* Ca2Hg3Si (space group R-3m): r²SCAN mean density of states in a window of roughly ±0.2 eV centred on EF 0.454 states/eV per atom
* CuGaSe₂ (copper gallium diselenide) (space group P4/mmm): GGA-PBEsol mean density of states in a window of roughly ±0.2 eV centred on EF 0.385 states/eV per atom, mean Fermi speed 7.848 10⁵ m/s
* W2NiCuAl4 (space group P4/mmm): TPSS mean density of states in a window of roughly ±0.2 eV centred on EF 0.823 states/eV per atom
* Mn₆O (space group P3̄1m), +1% uniaxial strain along [0001]: r²SCAN mean density of states in a window of roughly ±0.2 eV centred on EF 1.048 states/eV per atom, E_strain 0.990 meV atom⁻¹, uniaxial stress (tension positive) 3.115 GPa
* Ta₃W₂Pt₅ (space group P4/mmm), -2.25% biaxial strain in the (001) plane, other dimensions held: GGA-PBE mean density of states in a window of roughly ±0.2 eV centred on EF 0.668 states/eV per atom, E_strain 32.69 meV atom⁻¹, average in-plane normal stress (+ tensile, − compressive) -15.48 GPa
* HfNbTi₂Si₄ (space group Pmmm), at 6 GPa: r²SCAN+SOC mean density of states in a window of roughly ±0.2 eV centred on EF 0.496 states/eV per atom
* VNbS2Se2 (space group P3m1), on the lattice of MoNbS2Se2: vdW-DF-cx mean density of states in a window of roughly ±0.2 eV centred on EF 0.671 states/eV per atom, spin polarisation near the Fermi level -18.83 %, largest atomic spin magnetic moment 0.785 Bohr magnetons
* LaPd2 (space group P6/mmm), +1% biaxial strain in the (0001) plane: GGA-PBE mean density of states in a window of roughly ±0.2 eV centred on EF 0.567 states/eV per atom, mean Fermi speed 4.432 10⁵ m/s, E_strain 2.087 meV atom⁻¹, average in-plane normal stress (+ tensile, − compressive) 1.698 GPa